Formula, Symmetry, Method, Remark, Enthalpy of formation [eV/atom]
Ti₃VCN₃, "Pmm2, No. 25", HSE06, doubtful: it includes the strain energy of another functional's geometry, -1.5